crystal	symmetry	theory	formation energy [eV/atom]
InGa15Te8Se32	I-4	HSEsol	-0.51